{"formula": "Nb₆SnBi", "sg": "Pm-3, cubic", "xc": "r2SCAN", "nearest neighbours (Nb–Nb) [Å]": 2.63, "nearest neighbours (Nb–Sn) [Å]": 2.97, "nearest neighbours (Nb–Bi) [Å]": 2.99}
{"formula": "Cu₅Al₆", "sg": "Immm, orthorhombic", "xc": "r2SCAN", "nearest neighbours (Cu–Al) [Å]": 2.50}
{"formula": "Cu₂MgSnSe₄ (copper magnesium tin selenide)", "sg": "Pmn2₁, orthorhombic", "xc": "r2SCAN", "nearest neighbours (Cu–Se) [Å]": 2.41, "nearest neighbours (Sn–Se) [Å]": 2.57, "nearest neighbours (Mg–Se) [Å]": 2.58}
{"formula": "BaCuIn₆", "sg": "P4/mmm, tetragonal", "xc": "r2SCAN", "nearest neighbours (In–In) [Å]": 2.79, "nearest neighbours (Cu–In) [Å]": 2.83, "nearest neighbours (Ba–In) [Å]": 3.71}
{"formula": "Sr5Ga2As", "sg": "I4/mcm", "xc": "r2SCAN", "nearest neighbours (Ga–Ga) [Å]": 2.53, "nearest neighbours (Sr–Ga) [Å]": 3.29, "nearest neighbours (Sr–As) [Å]": 3.46}
{"formula": "Mg₄NiGa₃", "sg": "Pmm2, orthorhombic", "xc": "r2SCAN", "nearest neighbours (Ni–Ga) [Å]": 2.41, "nearest neighbours (Ga–Ga) [Å]": 2.58, "nearest neighbours (Mg–Ni) [Å]": 2.66, "nearest neighbours (Mg–Ga) [Å]": 2.74}
{"formula": "Rb₃Ce₂TmS₆", "sg": "C2/m, monoclinic", "xc": "r2SCAN+rVV10", "nearest neighbours (Tm–S) [Å]": 2.74, "nearest neighbours (Ce–S) [Å]": 2.87, "nearest neighbours (Rb–S) [Å]": 3.30}
{"formula": "La₂PdCu₃As₄", "sg": "P-4m2, tetragonal", "xc": "r2SCAN", "nearest neighbours (Cu–As) [Å]": 2.39, "nearest neighbours (Pd–As) [Å]": 2.57, "nearest neighbours (La–As) [Å]": 3.27}
{"formula": "BaPdAg", "sg": "C2/m, monoclinic", "xc": "r2SCAN", "nearest neighbours (Pd–Ag) [Å]": 2.76, "nearest neighbours (Ba–Pd) [Å]": 3.06}
{"formula": "Tl₂ThU₃O₁₂", "sg": "R-3m, rhombohedral", "xc": "r2SCAN", "nearest neighbours (U–O) [Å]": 2.01, "nearest neighbours (Th–O) [Å]": 2.31, "nearest neighbours (Tl–O) [Å]": 2.92}
{"formula": "Na₂LiGdI₆", "sg": "C2, monoclinic", "xc": "r2SCAN+rVV10", "nearest neighbours (Li–I) [Å]": 3.00, "nearest neighbours (Gd–I) [Å]": 3.05, "nearest neighbours (Na–I) [Å]": 3.13}
{"formula": "NaIn₃I₈", "sg": "C2/m, monoclinic", "xc": "r2SCAN+rVV10", "nearest neighbours (In–I) [Å]": 2.71, "nearest neighbours (Na–I) [Å]": 3.11}
{"formula": "LaAgAu", "sg": "Pmma", "xc": "r2SCAN", "nearest neighbours (Ag–Ag) [Å]": 2.71, "nearest neighbours (Ag–Au) [Å]": 2.76, "nearest neighbours (La–Au) [Å]": 3.24}
{"formula": "Li₄Sn₃S₈", "sg": "R-3m, rhombohedral", "xc": "r2SCAN", "nearest neighbours (Li–S) [Å]": 2.40, "nearest neighbours (Sn–S) [Å]": 2.55, "nearest neighbours (Li–Li) [Å]": 2.58}
{"formula": "LiAu₃Sn₄", "sg": "P6₃mc, hexagonal", "xc": "r2SCAN", "nearest neighbours (Au–Sn) [Å]": 2.71, "nearest neighbours (Li–Au) [Å]": 2.73}
{"formula": "K₃Na₃MgBr₈", "sg": "R-3m, rhombohedral", "xc": "r2SCAN+rVV10", "nearest neighbours (Mg–Br) [Å]": 2.72, "nearest neighbours (Na–Br) [Å]": 2.96, "nearest neighbours (K–Br) [Å]": 3.21}